Calculated properties

## Mn(OH)$_3$ in P3, trigonal
r2SCAN+rVV10 results
E$_f$: -1.4 eV/atom
lab value: Mn(OH)3 (amorphous): formation enthalpy -212 kcal/mol (298 K)

## tetragonal Fe$_2$B
DFT-r2SCAN results
crystallographic density D$_x$: 7.41 g/cm3
ΔE vs. competing phases: -28 meV atom⁻¹
cohesive energy (E$_{coh}$): 5.42 eV/atom
total density of states (TDOS) at E$_F$: 0.50 per eV per atom
lab value: density 7.3 g/cm³ (tetragonal)